Calculated properties

| compound | space group | system | theory | remark | equilibrium activation energy for diffusion by the vacancy mechanism, relative to its most stable site [eV] |
|---|---|---|---|---|---|
| Ta | Im-3m | solute Bi atoms | optB86b-vdW on r²SCAN geometries | the same calculation in r2SCAN missed its lab check on differences between solutes | 3.61 |